| Formula | Symmetry | Case | lab value | Functional | Remark | Result |
|---|---|---|---|---|---|---|
| titanium(IV) carbide | R-3m | Vac_Ti⁰ defect, biaxial ε∥ = +3% on (111), 32 atoms/cell | - | PBEsol | - | mean outward shift of the defect site's first shell of neighbours 0.071 Å; largest shift of a host atom 0.072 Å |
| L10 NiZn | - | (110) slab, d_slab = 3.8 Å | - | vdW-DF2 | doubtful: it includes the strain energy of another functional's geometry | surface energy 1.36 J/m² |
| wulfenite (PbMoO4) | I41/a | (001) surface, 9.2 Å film | - | r²SCAN+rVV10 | - | surface energy 0.51 J/m² |
| monoclinic zirconium(IV) oxide | P21/c | (001) slab, d_slab = 8.0 Å | ZrO2 (monoclinic, P21/c): mean surface energy 2.9 J/m² (surface enthalpy, hydrated surface, averaged over facets, calorimetry on nanoparticles) | PBE | - | surface energy 1.13 J/m² |